rev-vdW-DF2 gives the reaction acac* → CH3C(O)CHC(CH2)O* + H* on Co/Si-terminated CoSi(100) (acac: acetylacetonate) (remark: not checked against measurements) a surface reaction energy ΔE, each adsorbate in its own cell of 0.12 eV.